Simulation summary

VW8 (I4/mmm), +1.8% shear strain between [100] and [001] by GGA-PBEsol -> near-Fermi-level density of states (DOS, window half-width ≈ 0.2 eV) 0.408 states/eV per atom, E_strain 2.154 meV atom⁻¹, τ 2.500 GPa
Ti₄NbCo₅ (P4/mmm), pressure: 16 GPa by GGA-PBEsol (remark: doubtful) -> near-Fermi-level density of states (DOS, window half-width ≈ 0.2 eV) 1.002 states/eV per atom, highest spin magnetic moment among all atomic sites 0.576 μ_B
ZrNbSe₂Te₂ (P3̄m1) by r²SCAN -> near-Fermi-level density of states (DOS, window half-width ≈ 0.2 eV) 0.599 states/eV per atom
ZnFe₂CrO₆ (R3) by r²SCAN -> near-Fermi-level density of states (DOS, window half-width ≈ 0.2 eV) 0.277 states/eV per atom, spin polarisation near the Fermi level 83.37 %, highest spin magnetic moment among all atomic sites 3.873 μ_B
Mg2HfAl (P4/mmm), on the lattice of Mg2HfIn by r²SCAN -> near-Fermi-level density of states (DOS, window half-width ≈ 0.2 eV) 0.414 states/eV per atom, average electron speed at the Fermi level 5.567 10⁵ m/s
BaMoS₃ (Pm3̄m) by rMS-RPBEl -> near-Fermi-level density of states (DOS, window half-width ≈ 0.2 eV) 0.525 states/eV per atom
MgPdPtGe₂ (I4̄m2) by HSE -> near-Fermi-level density of states (DOS, window half-width ≈ 0.2 eV) 0.325 states/eV per atom
VCu₈ (I4/mmm), at the lattice parameters of VRh₈ by HISS -> near-Fermi-level density of states (DOS, window half-width ≈ 0.2 eV) 0.237 states/eV per atom, spin polarisation near the Fermi level -8.11 %, highest spin magnetic moment among all atomic sites 2.856 μ_B